Formula & Space group & Method & Remark & Density of states within about 0.4 eV of the Fermi energy [states/eV per atom] & Spin polarisation near the Fermi level [%] & Largest atomic spin magnetic moment [Bohr magnetons] \\
\hline
trigonal TiHfI$_6$ & P-31m, #162 & r²SCAN+rVV10 & doubtful: the cells may differ in a second way, such as a distortion that only some of them made, so their differences needn't come from the stated change & 0.430 & 63.29 & 1.027 \\